At the PBE level, TaP₂VO₁₀ in Amm2 (remark: doubtful: it includes the strain energy of another functional's geometry) shows a formation energy of -2.04 eV/atom.

According to PET-OMat-S (machine-learned potential), TiW₂CN₂ in P-6m2 has a lowest optical phonon at the zone centre (negative if imaginary) of 139.9 cm⁻¹.